## tetragonal AuPt6Cr [P4/mmm], substitutional Zn on the Pt site (ZnPt) (next to 4 Au and 8 Pt), 1 in every 24 substituted
r2SCAN+rVV10 results
electronic density of states near the Fermi level (within about 0.4 eV): 0.957 states/eV per atom
spin polarisation near the Fermi level: 26.57 %
net spin magnetization integrated over the cell: 10.42 μ_B
maximum local spin moment: 2.882 μ_B

## orthorhombic PdLa2As(001) [Cmcm], 6.5-Å-thick slab
hybrid DFT (HSE06) results
remark: doubtful: it includes the strain energy of another functional's geometry
surface energy per unit area: 1.09 J/m^2

## CaLa2Zn [P4mm], (110) surface, 5.2 Å film
rev-vdW-DF2 results
work function: 2.89 eV

## monoclinic Zn2NiSc3 [C2/m]
DFT (r2SCAN) results
electronic density of states near the Fermi level (within about 0.4 eV): 0.666 states/eV per atom

## rhombohedral MoCr3Nb2 [R-3m]
PET-OMat-S (machine-learned potential) results
ΔH_f: 0.00 eV/atom

## rhombohedral CrAgTe2(10-10) [R-3m], 4.5-Å-thick slab
MS1 results
electronic density of states near the Fermi level (within about 0.2 eV): 0.338 states/eV per atom
spin polarisation near the Fermi level: 67.70 %
maximum local spin moment: 4.044 μ_B

## trigonal Al2Ga2NP3 [P3m1]
SevenNet-l3i5+D3(BJ) (machine-learned potential) results
bulk elastic modulus: 91 GPa

## orthorhombic WTi5Ge2Si2(010) [Cmmm], 4.4-Å-thick slab
optB88-vdW results
electronic density of states near the Fermi level (within about 0.2 eV): 0.729 states/eV per atom